Calculated properties

Formula	System	Theory	Remark	Binding energy (positive if bound) relative to interstitial H 4.9 Å into the amorphous Al2O3 (Fermi level at the VBM of bixbyite In2O3) [eV]	Binding energy (positive if bound) relative to interstitial H 4.9 Å into the amorphous Al2O3 (Fermi level at mid-gap of bixbyite In2O3) [eV]	Binding energy (positive if bound) relative to interstitial H 4.9 Å into the amorphous Al2O3 (Fermi level at the CBM of bixbyite In2O3) [eV]
oxygen vacancy complexed with hydrogen in the vicinity of the interface of amorphous Al2O3 with bixbyite-type In2O3(001)	distance from interface 1 into the amorphous Al2O3: 0.1 Å	r2SCAN	one site in one model; a nearby site is lower; a lower state of another sort isn't counted; a lower structure may be missing; the passivant doesn't stay bonded at the defect; not checked against measurements	0.07	0.07	0.07